Calculated properties

Th3Cu4Ge4(011) slab (space group Immm) | r2SCAN | r2SCAN-calculated energy of nondissociative adsorption of CH4: -0.26 eV
HoAgPb(10-12) slab (space group P63mc) | r2SCAN | r2SCAN-calculated energy of nondissociative adsorption of CH4: -0.25 eV
ScZrNi2Pb2(001) slab (space group P-4m2) | r2SCAN | r2SCAN-calculated energy of nondissociative adsorption of CH4: -0.22 eV
AcPt3Al2(11-21) slab (space group P6/mmm) | r2SCAN | r2SCAN-calculated energy of nondissociative adsorption of CH4: -0.24 eV | final-state energy for CH4 dissociation onto adjacent sites (r2SCAN): 0.68 eV
GdPdP(0001) slab (space group P63/mmc) | r2SCAN | r2SCAN-calculated energy of nondissociative adsorption of CH4: -0.23 eV
La3Pt4Cu4(121) slab (space group Immm) | r2SCAN | r2SCAN-calculated energy of nondissociative adsorption of CH4: -0.22 eV
Th3Pt4Cu4(011) slab (space group Immm) | r2SCAN | r2SCAN-calculated energy of nondissociative adsorption of CH4: -0.22 eV
Nd2Ni4GeP3 (space group P4mm), (103) surface | r2SCAN | r2SCAN-calculated energy of nondissociative adsorption of CH4: -0.19 eV
ZrCo2Si2(103) slab (space group I4/mmm) | r2SCAN | r2SCAN-calculated energy of nondissociative adsorption of CH4: -0.16 eV
ScCuSn(100) slab (space group F-43m) | r2SCAN | r2SCAN-calculated energy of nondissociative adsorption of CH4: -0.12 eV
Th2Rh2In(201) slab (space group P4/mbm) | r2SCAN | r2SCAN-calculated energy of nondissociative adsorption of CH4: -0.18 eV | final-state energy for CH4 dissociation onto adjacent sites (r2SCAN): 0.34 eV
NdNi2Sb2(010) slab (space group Pnma) | r2SCAN | r2SCAN-calculated energy of nondissociative adsorption of CH4: -0.22 eV
YNiSi2(131) slab (space group Cmcm) | r2SCAN | r2SCAN-calculated energy of nondissociative adsorption of CH4: -0.21 eV | final-state energy for CH4 dissociation onto adjacent sites (r2SCAN): 0.19 eV
YCuPb (space group P63mc), (10-12) surface | r2SCAN | r2SCAN-calculated energy of nondissociative adsorption of CH4: -0.24 eV
TmCuGe(10-12) slab (space group P63mc) | r2SCAN | r2SCAN-calculated energy of nondissociative adsorption of CH4: -0.24 eV
YNiP(10-12) slab (space group P63/mmc) | r2SCAN | r2SCAN-calculated energy of nondissociative adsorption of CH4: -0.18 eV | final-state energy for CH4 dissociation onto adjacent sites (r2SCAN): -0.32 eV
PrPt (space group Cmcm), (010) surface | r2SCAN | r2SCAN-calculated energy of nondissociative adsorption of CH4: -0.16 eV
NdIrGe2(001) slab (space group Immm) | r2SCAN | r2SCAN-calculated energy of nondissociative adsorption of CH4: -0.20 eV